Simulation summary

Crystal, Case, Method, Remark, "Saturation coverage, until sites run out or further molecules gain over 0.5 eV less than the first [molecules per nm²]"
"amorphous SiO2 with a methylated surface, used as a model of SiOCH, having 2.8 Si-CH3 and 1.4 OH per square nanometer", "inhibitor layer of butyltrihydroxysilane (bound by Si(nBu)(OH)3 → SiC4H11O3* + H*, opening a bond of the surface), supercell area of 1.45 nm²", r2SCAN+rVV10, this method missed its lab check on layers' densities and losses; one patch of a glass that a learned potential made; the slab may have a lower form, 2.8
bare copper(100), "inhibitor layer of (dimethylamino)trimethylsilane (bound by SiMe3(NMe2) → SiC5H14N* + ½ H2), supercell area of 1.01 nm²", optB88-vdW//r2SCAN+rVV10, r2SCAN+rVV10 missed its lab check on layers' densities and losses; the full layer is unfavourable at 200 °C and 100 Pa, 2.0